First-principles data

Calculations on FeMnNi in I4mm with MEAM (force field) yield an elastic constant C44 of 69.58 GPa, a Poisson's ratio (Hill average) of 0.350, a longitudinal speed of sound in a polycrystal of 5.412 km/s, a transverse speed of sound in a polycrystal of 2.603 km/s and an elastic Debye temperature of 383.0 K.

With PBE, we obtain for Ge substituting for Si (Ge$_\text{Si}$) (site 2 of 2) in alpha-trisilicon tetranitride (site fraction 1/12) a lattice constant a of 7.857 Å, a lattice constant c of 5.685 Å, a mean distance from the doped site to its 4 nearest neighbours of 1.836 Å and a change in volume per atom of 1.571 %.

Calculations on a sheet of GeSb2STe3 with PBEsol (remark: doubtful) yield an electron affinity of 4.25 eV.

With PBE+D3(BJ), we obtain for a sheet of BiSbSe2Te in C2/m (1 layer) an ionization potential of 5.59 eV.

Calculations on I substituting for Te (I$_\text{Te}$) (site 2 of 3) in Cd$_2$Te$_5$Zn$_3$ in I-4m2 (doped with 20% iodine) with LAK (remark: doubtful) yield a net spin moment of the cell of 0.952 μB.

With HSE06@PBE, we obtain for a sheet of NbS2Cl2 in C2/m (2 layers) an ionization potential of 5.86 eV.

With r2SCAN, we obtain for a (111) film of Ir2P (about 10 Å thick, with Ru for the outermost Ir) a density of states within about 0.2 eV of the Fermi level of 0.712 states/eV per atom.

Calculations on a (10-10) slab of tungsten mononitride in P6$_3$mc (film 7.5 angstroms in thickness) with LDA yield a work function of 4.65 eV. Experiment gives WN (phase not stated) a work function of 5 eV (capacitor top electrode material).